Computed values

At the GGA-PBEsol level, Zn3Cd2MgSe6 (Cm) shows an electron effective mass of 0.09 m_0.

According to rVV10, Sr2TeI2 (P-3m1) has an electron effective mass of 0.48 m_0.